Computed values

1. MoW5(010) surface (Cmmm), t_film = 6.7 Å: r²SCAN average distance from each atom to its closest neighbor 2.687 Å, extent of the slab's atomic coordinates along the surface normal 4.348 Å, shortest interatomic distance d_min 2.682 Å